Calculated properties

| Compound | Symmetry | System | Functional | Remark | Result |
|---|---|---|---|---|---|
| ordered In0.125Al0.875N | Cm, monoclinic | Mn_Al, chemically ordered alloy, 4b site, 4 N neighbors, mean bond length 1.90 Å | DD-RSH-CAM | less sure for a partly filled d or f shell; this method missed its lab check | transition level above valence band (+1/0) 1.00 eV; transition level below conduction band (+1/0) 4.22 eV; transition level above valence band (0/-1) 2.22 eV; transition level below conduction band (0/-1) 3.01 eV |
| diamond cubic Si | Fd-3m | C on Si's site next to a vacancy of Si, in the lowest form on its migration path | HSE06 hybrid DFT | a rival form or path lies close; the same calculation in r2SCAN missed its lab check | relaxation volume (charge 0) -29.6 Å³ |
| reaction H3PO4 + B(OH)2(NHSiH3) → SiH3(NH2) + P(O)(OH)2(OB(OH)2) in water | - | un-ionized molecules at 1 M in pure water, without explicit solvation | ωB97M-V/SMD//B3LYP-D4 | checked against only a few measurements | Gibbs energy of reaction at 25 °C -9.1 kJ/mol; electronic energy of reaction -10.4 kJ/mol |
| Mn at the Ru(0001)/Si-terminated 3C-SiC(111) coincidence interface | - | one solute per 0.76 nm² of interface, lattice-matched at 4:3 surface cells with a 30° twist, mismatch strain of 1.4% and 1.4% taken up by SiC | RPBE | the same calculation in r2SCAN missed its lab check; an idealized interface, with no sites tried inside the SiC | Rice-Wang change in the work of separation per solute atom (negative if embrittling) (solute on the Ru fracture surface) -0.03 eV |
| H-loss channel forming GaH2(AsH3)⁻ in DEA to gaseous GaH3(AsH3) | - | - | r²SCAN-D4//ωB97X-D3(BJ) | not checked against measurements | thermochemical threshold energy at 0 K 2.22 eV |
| gas-phase reaction MoO2Cl2 + CH3OH → MoO2(CH3O)Cl + HCl | - | - | ωB97M-V//ωB97X-D3(BJ) | this method missed its lab check on activation energies | activation enthalpy at 298 K (from separated reactants, singlet path) 26.7 kJ/mol |
| amorphous SiO2 of ordinary density, built by bond switching | - | reaction Si-O + HF → Si-F + H-O of one molecule with one Si-O bond, at one 1.64 Å bond picked for a low transition state, with the attacked Si bonded to 4 O, and the leaving O to 2 Si at an angle of 129° to the bond | transition-state theory on r²SCAN+rVV10 | not checked against measurements; the glass is a bond-switching model; may be several orders of magnitude too high; the highest of 2 saddles; no tunnelling or back reaction | log10 of the rate constant in s⁻¹ (once the molecule is beside the bond, 25 °C) -2.0; log10 of the rate per bond in s⁻¹ (in equilibrium with the gas at 1 bar, 25 °C) -2.0 |
| free pair of neutral zirconium and tin atoms | - | for the lowest-energy unrestricted determinant found | scalar-relativistic r²SCAN | - | net number of unpaired spins (0.3 Å apart) 4; net number of unpaired spins (0.35 Å apart) 4; net number of unpaired spins (0.4 Å apart) 2; net number of unpaired spins (0.5 Å apart) 6; net number of unpaired spins (0.6 Å apart) 2; net number of unpaired spins (0.7 Å apart) 2 |
| Pd grown pseudomorphically on Mg(0001) | - | - | DFT (PBEsol) | the same calculation in r2SCAN+rVV10 missed its lab check on wetting | energy per atom to add monolayer 1 from the unstrained bulk metal (negative if it wets) -0.03 eV; energy per atom to add monolayer 2 from the unstrained bulk metal 0.67 eV; energy per atom to add monolayer 3 from the unstrained bulk metal 0.31 eV; change in surface energy from the first monolayer, against the bulk metal -0.05 J/m²; binding energy per atom of the first monolayer against free atoms (positive if bound) 4.47 eV; energy per atom to bury the first monolayer under the substrate's top layer -0.94 eV |
| AlPt | P213, cubic | isolated [111] wire in vacuum, 1.46 nm in diameter,, 98-atom Al49Pt49 repeat unit, axial transport at 300 K | PBEsol on rescaled r²SCAN geometries | not checked against measurements; the k-mesh may miscount a channel | ballistic conductance (Fermi level shifted by -0.2 eV) 7.12 G₀; ballistic conductance (Fermi level shifted by -0.1 eV) 7.24 G₀; ballistic conductance (Fermi level shifted by +0.1 eV) 6.12 G₀; ballistic conductance (Fermi level shifted by +0.2 eV) 7.56 G₀ |
| free pair of neutral helium and copper atoms | - | lowest-energy state found, μ > 0 for Cu(δ+) polarity | scalar-relativistic r²SCAN | - | dipole moment (2 Å apart) -1.27 D; dipole moment (2.2 Å apart) -0.97 D; dipole moment (2.4 Å apart) -0.72 D; dipole moment (2.6 Å apart) -0.52 D; dipole moment (2.8 Å apart) -0.38 D |
| the Σ67 (337)[1-10] symmetric tilt grain boundary in fcc Al | - | - | r2SCAN meta-GGA | a lower structure may exist; may depend on the cell's size | radius of the largest interstitial hole, to the nearest nucleus 2.16 Å |
| clean GaN(10-10) | - | band of the N-H stretch of NH bonded to three Ga (one mode per cell) at the reacting site after the step H2O(g) → OH* + H* (at two bonded surface atoms (bare Ga and bare N)), cell area 1.3 nm² | rev-vdW-DF2 | the product may have lower forms | mean length of the stretching bonds 1.031 Å |
| self-trapped holes (a peroxide at charge +2) in amorphous In-Ga oxide (In:Ga = 1:2) | - | charge +2, as a peroxide ion, with O bonded to Ga at 1.90 Å, In at 2.63 Å, and O bonded to In at 2.16 Å, In at 2.34 Å, In at 2.34 Å | r2SCAN meta-GGA | a learned potential made the glass | O-O bond length 1.501 Å; highest harmonic wavenumber of the defect's atoms, with the host held 860 cm-1; mean Bader charge of that O -0.71 e |
| R3m InGaZnO4 with Nb substituted for 6.25% of the Ga atoms (7.7×10²⁰ cm⁻³) | - | crystalline, Ga and Zn in distinct layers, ordered neutral dopants, lattice constants fixed at pristine r2SCAN values, dopant site symmetry m, SOC neglected | LAK on r²SCAN geometries | the same calculation in HSE06 missed its lab check; another form is close in energy, and other methods may prefer it | theoretical change in the band gap on doping (between the host-like band edges) 0.067 eV |
| 4H-silicon carbide | P63mc, hexagonal | V_Si–Cl_C pair, 4H polytype, charge +1, spin 1, on the hexagonal site of Si and the quasi-cubic site of C, about Cs symmetry, nucleus: Si with 4 C at 1.82 to 1.91 Å, 4.52 Å from the atom with the most spin | r²SCAN on HSE06 geometries | - | net spin on the atom (in its Voronoi cell) 0.013 electrons |
| amorphous HfO2 surface with an OH density of 6.7 nm⁻² | - | inhibitor layer of trimethoxy(phenyl)silane (bound by SiPh(OMe)3 + H* → SiC8H11O2* + CH4O), 1.19 nm² supercell | HSE06-D3(BJ)//r²SCAN+rVV10 | r2SCAN+rVV10 missed its lab check on layers' densities and losses; one patch of a glass that a learned potential made; sensitive to the site | saturation coverage (until sites run out or further molecules gain over 1.1 eV less than the first) 2.5 molecules per nm² |
| amorphous Al2O3 surface with an OH density of 7.2 nm⁻² | - | MoO2Br2 adsorbed, 1.11 nm² supercell | transition-state theory on rev-vdW-DF2//r²SCAN+rVV10 | not checked against measurements; includes a surface proton's move; one patch of a glass that a learned potential made; the slab has a lower form | Arrhenius activation energy of molecular desorption (250 °C) 1.28 eV; log10 of the rate constant of molecular desorption in s⁻¹ (150 °C) 3.1; log10 of the rate constant of molecular desorption in s⁻¹ (250 °C) 6.0; log10 of the rate constant of molecular desorption in s⁻¹ (350 °C) 8.0; log10 of the rate constant of molecular desorption in s⁻¹ (450 °C) 9.4 |
| H interstitial in amorphous InGaZnO4 | - | mean over samples, E_F = E_CBM, vs. ½H2 | DD-PBE0 | a learned potential made the glass; the activation energy is too high, to judge by measurements | lowest formation energy plus long-range migration barrier (charge +1) 0.73 eV |
| free pair of neutral arsenic and lead atoms | - | lowest-energy electronic solution found, head-on encounter, energy as E_CM | scalar-relativistic CCSD(T) | not checked against measurements | distance of closest approach (at 300 eV) 0.944 Å |
| cuprite (copper(I) oxide) | - | N_O | r2SCAN meta-GGA | this charge state isn't settled | Bader charge of the N atom (defect charge +1) -1.20 e |
| BI3* on Mo(110) | - | - | r²SCAN+rVV10//rev-vdW-DF2 | the same calculation in rev-vdW-DF2 missed its lab check; some starts fell apart, so it may be short-lived | adsorption energy (negative if bound) -1.71 eV; formation energy (against HI(g), BH3(g) and H2(g)) -3.38 eV |
| an isolated pair of neutral Sb and W atoms | - | lowest electronic state found, positive if the W end is positive | scalar-relativistic r²SCAN | - | dipole moment (0.9 Å apart) 1.20 D; dipole moment (1 Å apart) 1.31 D; dipole moment (1.1 Å apart) 1.21 D; dipole moment (1.2 Å apart) 0.97 D; dipole moment (1.3 Å apart) -0.05 D; dipole moment (1.4 Å apart) -0.34 D |
| SiO2 with an underlying Si3N4 layer | - | Si atom (bonded to 1 N at 1.61 Å and 3 O at 1.62 to 1.83 Å; 1.7 Å from the defect's centre; 1.5 Å into the amorphous SiO2 from the interface) at an O vacancy (charge 0; 1.4 Å into the amorphous SiO2 from the interface) in a stack | HSE06 ΔSCF | atoms' shifts narrowly missed their lab check; one small model of the interface; atoms move off their sites; the frozen core made Si's shifts 12% too large in test molecules | core-level Si 2p binding-energy shift (relative to the same atom without the defect) -0.43 eV |